DFT results

Calculations on a free-standing (101) slab of tetragonal (P42/nmc) ZrO₂ with 5 cation layers (indexed on a 3.6 × 3.6 × 5.2 Å cell, at +3% biaxial strain, bare) with one-shot HSE06 on r2SCAN+rVV10 orbitals and geometries (remark: this method missed its lab check; it may have no barrier to the lower form; only metastable; the k-mesh can miss a band edge) yield an ionisation energy (from the bulk band edge, mean of both faces) of 8.07 eV.
Calculations on a free-standing HfO₂ slab (parent phase: polar orthorhombic Pca21, orientation: (011), cation layers: 8) (polar axis c, with 1 × (Cl⁻ added on the positive face and H⁺ added on the negative face) per 37 Å² cell) with one-shot HSE06 on r2SCAN+rVV10 orbitals and geometries (remark: this method missed its lab check; sensitive to the arrangement of H; the k-mesh can miss a band edge) yield an ionisation energy (from the bulk band edge, polarization's positive face) of 9.65 eV and an ionisation energy (from the bulk band edge, polarization's negative face) of 6.93 eV.
With one-shot HSE06 on r2SCAN+rVV10 orbitals and geometries, we obtain for an unsupported 8-cation-layer Hf₀.₅Zr₀.₅O₂ (011) slab cleaved from the monoclinic P21/c phase (Hf and Zr in alternate planes, with 4 H2O taken up on each face per 38 Å² cell) (remark: not checked against measurements; some molecules are loosely bound and turn easily; sensitive to the arrangement of H; the k-mesh can miss a band edge) an ionisation energy (face with the higher vacuum level) of 6.07 eV, an ionisation energy (face with the lower vacuum level) of 6.02 eV, an electron affinity (face with the higher vacuum level) of 0.62 eV, an electron affinity (face with the lower vacuum level) of 0.56 eV and a calculated band gap (counting any surface states) of 5.5 eV.
Calculations on an unsupported (001) thin film of I41/amd anatase TiO₂ with a thickness of 6 metal-atom layers (2×2 cell, with 2 × (O added as a peroxide) on each face per 57 Å² cell) with one-shot HSE06 on r2SCAN+rVV10 orbitals and geometries (remark: this method missed its lab check; the k-mesh can miss a band edge) yield an ionisation energy (from the bulk band edge, mean of both faces) of 8.54 eV.
Calculations on a self-standing CeO₂(100) film of 6 cationic layers derived from the bulk Fm-3m fluorite structure (with 1 H2O taken up on each face per 29 Å² cell) with one-shot HSE06 on r2SCAN+rVV10 orbitals and geometries (remark: this method missed its lab check; sensitive to the arrangement of H; the k-mesh can miss a band edge) yield an ionisation energy (from the bulk band edge, mean of both faces) of 7.25 eV.
Calculations on an isolated slab of 4 cation layers cleaved from bulk rutile SnO₂ (P42/mnm) along the (110) plane (at +2% biaxial strain, bare) with one-shot HSE06 on r2SCAN+rVV10 orbitals and geometries (remark: this method missed its lab check; the k-mesh can miss a band edge) yield an ionisation energy (from the bulk band edge, mean of both faces) of 8.93 eV.
Calculations on free-standing Al₂O₃(001) (θ parent phase, C2/m, thickness of 6 cation layers) (indexed on a 11.8 × 2.9 × 5.6 Å cell, 2×1 cell, with 2 × (O replaced by 2 F) on each face per 34 Å² cell) with r2SCAN+rVV10 (remark: not checked against measurements; the k-mesh can miss a band edge) yield an ionisation energy (mean of both faces) of 10.22 eV, an electron affinity (mean of both faces) of 4.38 eV and a calculated band gap (counting any surface states) of 5.8 eV.
Calculations on an unsupported MgO(210) film (NaCl structure, Fm-3m, 26 cation layers) (bare) with one-shot HSE06 on r2SCAN+rVV10 orbitals and geometries (remark: this method missed its lab check; the k-mesh can miss a band edge) yield an ionisation energy (from the bulk band edge, mean of both faces) of 6.41 eV.
With one-shot HSE06 on r2SCAN+rVV10 orbitals and geometries, we obtain for a freestanding (0001)-oriented film of wurtzite AlN (P63mc, 6 cation layers thick) (2×2 cell, with 3 × (Cl⁻ added on the positive face and H⁺ added on the negative face) per 33 Å² cell) (remark: this method missed its lab check; sensitive to the arrangement of H; the k-mesh can miss a band edge) an ionisation energy (from the bulk band edge, polarization's positive face) of 9.27 eV and an ionisation energy (from the bulk band edge, polarization's negative face) of 4.83 eV.
Calculations on an unsupported 6-cation-layer HfO₂ (1̄11) slab cleaved from the monoclinic P21/c phase (bare, doped with 2 Al for Hf and 1 O vacancy per 44 Å² cell, dopants in the middle layers) with r2SCAN+rVV10 (remark: not checked against measurements; the k-mesh can miss a band edge) yield an ionisation energy (face with the higher vacuum level) of 6.87 eV, an ionisation energy (face with the lower vacuum level) of 6.81 eV, an electron affinity (face with the higher vacuum level) of 2.72 eV, an electron affinity (face with the lower vacuum level) of 2.66 eV and a calculated band gap (counting any surface states) of 4.1 eV.